alpha-GaGeTe
functional: r²SCAN+rVV10
largest principal effective mass of holes: 0.75 m_0
VB1–VB2 splitting at the VBM: 0.77 eV
minimum interband spacing to the next-higher band over near-edge electron states: 0.59 eV
smallest separation ΔE<sub>min</sub> to the next band for near-edge hole states: 0.67 eV
abs(E<sub>c</sub>↑ − E<sub>c</sub>↓): 0.00 eV
energy separation between the VBM and the opposite-spin valence band edge: 0.00 eV

BiTeI (P3m1)
functional: r²SCAN+rVV10 with independent particles and r²SCAN+rVV10's gap, at long wavelengths
independent-particle birefringence Δn in the long-wavelength limit: 0.239
long-wavelength refractive index (IPA): 3.45

LaCdAsO (P4/nmm)
functional: r²SCAN with spin-orbit coupling
E<sub>inv</sub> (r2SCAN, negative for inverted bands): 1.49 eV

CaIrGeH (P4/nmm)
functional: DFT (r2SCAN)
line resistivity at 8 nm linewidth and 300 K (square cross-section, r2SCAN): 45.9 μΩ·cm

NH<sub>4</sub>CdCl<sub>3</sub> (Pnma)
functional: hybrid DFT (HSE06)
calculated minimum direct band gap: 5.25 eV

IrBe<sub>2</sub>B<sub>2</sub> (P4/nmm)
functional: DFT (r2SCAN)
formation energy per atom: 0.20 eV atom⁻¹

HBTeO<sub>4</sub> (P1)
functional: hybrid DFT (HSE06)
calculated E<sub>gap</sub>: 5.13 eV

LaRh<sub>3</sub>B<sub>2</sub> (P6/mmm)
functional: r²SCAN+rVV10
net transport spin polarization along the majority-spin direction: 0.0 %
square root of the Fermi-surface average of v_F²: 5.14 10⁵ m/s
lowest intraband plasma frequency over all polarization directions: 3.41 eV
ρλ product: 10.8 10⁻¹⁶ Ω m²
ρλ figure of merit along the optimum axis: 5.4 10⁻¹⁶ Ω m²
resistivity times electron mean free path along the axis where the product is largest: 21.2 10⁻¹⁶ Ω m²

SrSbH (P4/nmm)
functional: r²SCAN+rVV10
net spin moment: 0.00 μB/atom

Ca<sub>2</sub>LaHF<sub>6</sub> (I4/mmm)
functional: DFT (r2SCAN)
average volume per atom: 12.9 Å³ per atom

Mg<sub>2</sub>Pt<sub>4</sub>Si (I4/mmm)
functional: DFT (r2SCAN)
crystallographic density D<sub>x</sub>: 13.08 g/cc
energy relative to the most stable decomposition products: 43 meV/atom
E<sub>coh</sub>: 5.21 eV atom⁻¹
density of states at the Fermi level: 0.26 per eV per atom

rutile TiO2 (P42/mnm)
functional: hybrid DFT (HSE06)
calculated minimum direct band gap: 3.44 eV
crystallographic density D<sub>x</sub>: 4.29 g/cc
energy relative to the most stable decomposition products: 31 meV/atom
experimental value: smallest direct gap 3.2 eV (rutile), density 4.24 g/cm³ (rutile)

Nowotny–Juza LiCdAs, temperature: 300, grain: 50
functional: Boltzmann equation in PET-MAD, on a structure that the potential relaxed and DFT didn't
κ<sub>l</sub>,avg (grain size 50 nm, 300 K, MLIP-BTE): 2.19 W/(m K)

NaHo3Ni4B16 (I-4m2)
functional: DFT (r2SCAN)
intrinsic resistivity at 300 K: 39.5 μΩ·cm

LuGa3 (Pm-3m)
functional: r²SCANh
crystallographic density D<sub>x</sub>: 8.84 g/cc

Cs<sub>2</sub>LuF<sub>5</sub> (I-4m2)
functional: r²SCAN, of the electrons alone, at long wavelengths
index of refraction (n): 1.456
optical anisotropy Δn: 0.004